Computed values

- Y3AlSe2 [Immm], (001) surface, 12.7 Å film: DFT-HSE06 computed VBM–CBM gap 0.00 eV
- monoclinic CsRb₂Au₃As₂ [C2/m]: N12 computed VBM–CBM gap 1.30 eV
- triclinic HgZnCdSSe₂ [P1]: DFT-HSE06 computed VBM–CBM gap 1.23 eV
- La3AuAl3Si2 [P-62m]: DFT-HSE06 computed VBM–CBM gap 0.00 eV
- monoclinic VPdAg [C2/c]: DFT-HSE06 computed VBM–CBM gap 0.00 eV
- monoclinic Na₃LiN₁₂ [C2/m]: B3LYP computed VBM–CBM gap 5.61 eV
- rhombohedral TiCl₂ [R3m], 2D form, 4 layers thick: rVV10 computed VBM–CBM gap 0.73 eV
- monoclinic Cr₂Ta₂C₃ (001) [C2/m], d_slab = 9.7 Å: DFT-r2SCAN computed VBM–CBM gap 0.00 eV
- monoclinic Hf₃ZrTiSe₁₀ [Cm], 2D form, 2 layers thick: TM computed VBM–CBM gap 0.28 eV
- monoclinic Al₂In₂BN₂As₃ [Pm]: DFT-HSE06 computed VBM–CBM gap 0.00 eV
- orthorhombic YCoGe₂ (100) [Cmcm], d_slab = 10.2 Å: SG4 computed VBM–CBM gap 0.00 eV
- trigonal TlCoBiCl₆ (11-20) [P312], d_slab = 13.4 Å: HISS computed VBM–CBM gap 4.82 eV
- Sc₃Ru₂Co, (110)-cut slab, approximately 9 Å thick, {110} in cubic notation, with rhodium replacing the outermost cobalt: DFT-HSE06 computed VBM–CBM gap 0.00 eV
- tetragonal NbPd₈ [I4/mmm]: MS1 computed VBM–CBM gap 0.00 eV
- orthorhombic Ca₄ZnCdN₄ [Cmmm]: HSE06@PBE computed VBM–CBM gap 1.38 eV
- tetragonal BaHAt [P4/nmm]: DFT-HSE06 computed VBM–CBM gap 3.49 eV